Formula & Space group & Case & Method & Remark & Result \\
\hline
In4PAs3 & Pmn21 & - & r2SCAN+D3(BJ)-ATM+SOC & doubtful: it includes the strain energy of another functional's geometry & formation energy from the elements -0.4 eV per atom \\
Ca₂Ir₄Ga₃Sn & No. 115 & neutral Sn on the Ir site (site 2 of 3), periodic cell with 30 atoms & DFT-r2SCAN & - & mean outward relaxation of the nearest neighbours around the defect 0.193 Å; largest displacement of a host atom 0.200 Å \\
Ti₂NbIn(0 0 1) surface & No. 63 & 9.4 Å thin film & r2SCAN+SOC & doubtful: it includes the strain energy of another functional's geometry & surface energy σ 1.9 J m-2 \\
LaGa₃(0 0 1) surface & No. 12 & 6.9 Å thin film & DFT-PBEsol & - & WF 4.0 eV \\
TiAuZnGa & No. 47 & Mg-on-Zn substitution, 1 in every 8 substituted & DFT-r2SCAN & - & lattice parameter along the a axis 3.896 Å; cell length b 3.912 Å; c-axis lattice parameter 4.135 Å; average nearest-neighbor distance at the 12-coordinate dopant site 2.845 Å; relative change in volume per atom 0.829 % \\
CuGa4 & P3121 & - & optPBE-vdW & - & electronic density of states near the Fermi level (within about 0.4 eV) 0.345 states/eV per atom \\
WTiO4 & - & (110) film, about 7 Å thick ({100} on the underlying tetragonal axes), with Se for the outermost O & optPBE-vdW & - & conduction band minimum below the vacuum level 5.2 eV \\
Ca₂CdAsBi(1 0 0) surface & No. 36 & 6.7 Å thin film & DFT-r2SCAN & - & conduction band minimum below the vacuum level 3.7 eV \\
trirutile MgBi₂O₆ & - & Au-on-Bi substitution, 1 in every 8 substituted & DFT-PBEsol & - & substitution energy E_sub 3.7 eV \\
Ga₅Al₃N₇P & No. 156 & Fe-on-Ga substitution (site 2 of 5), 20% Fe doping & DFT-r2SCAN & - & lattice parameter along the a axis 3.219 Å; c-axis lattice parameter 21.41 Å; average nearest-neighbor distance at the 4-coordinate dopant site 1.995 Å; relative change in volume per atom -0.219 % \\
ZrGe3 & Cmcm & - & HISS & - & computed E_gap 0.0 eV \\
fluorite-type PtSn2 & Fm-3m & W substituting for Sn, 1 in 16 & DFT-PBEsol & - & electronic density of states near the Fermi level (within about 0.4 eV) 0.435 states/eV per atom \\
W₂RuCuAl₄ & No. 25 & Zn-on-Al substitution (next to 6 Al, 2 Cu and 4 W), 1 in every 16 substituted & DFT-PBEsol & doubtful: the cells may differ in a second way, such as a distortion that only some of them made, so their differences needn't come from the stated change & electronic density of states near the Fermi level (within about 0.4 eV) 0.537 states/eV per atom \\
Mg₃ZnAl₃ & No. 176 & - & DFT-PBEsol & without LO-TO splitting & top zone-centre optical mode 300 cm^-1 \\
ordered PbS₀.₂Se₀.₈ & No. 71 & - & SevenNet-l3i5 (machine-learned potential) & - & formation energy from the elements -0.6 eV per atom \\
Ir₃Rh & - & slab model of the (0001) surface, ~11 Å thick, outermost Ir replaced by Co & DFT-PBEsol & - & net magnetic moment μ 0.7 μ_B/atom \\